Compound	Space group	System	Theory	Result
RhPb₆	No. 123	-	r²SCAN	E_f 0.02 eV per atom
CsBiF₆	No. 148	-	r²SCAN	E_f -2.41 eV per atom
montroydite (HgO)	-	-	r2SCAN+D4	magnetization M 0.00 μ_B/atom
SrPd2Bi2	P4/nmm	wavelength: 633, thickness: 10	PBE	CIELAB chroma C*ab 5; α_sol (flat surface) 43 %; T_vis (10 nm film) 44 %; width of the photon-energy range with indefinite permittivity 0.00 eV
Ba₄Bi₂O	No. 139	-	HSE06	magnetization M 0.00 μ_B/atom
K₄HfTe₄	No. 62	-	r2SCAN+rVV10	computed Kane energy parameter of the lowest vertical band-to-band transition 0.22 eV
CaLaN	No. 160	-	r2SCAN+rVV10	mean atomic volume 24.2 Å3/atom
LiCa₃NbN₄	No. 2	-	r2SCAN with independent particles and HSE06's gap, at 589 nm	refractive-index anisotropy Δn at 589 nm (when below the direct energy gap) 0.135; refractive index n at 589 nm (below the direct band gap) 2.43
BiSbI₆	No. 149	-	r2SCAN+D4	mass per unit volume 5.22 g/cm³; decomposition energy (negative if stable) 4 meV/atom
Na₃TbHg₂Pb₂	No. 69	-	r²SCAN	mass per unit volume 8.37 g/cm³; N(EF) 0.295 per eV per atom
LiMgRh	F-43m	-	r2SCAN+rVV10	E_f 0.18 eV per atom
HfSiSe	No. 129	-	PBEsol	computed energy gap 0.00 eV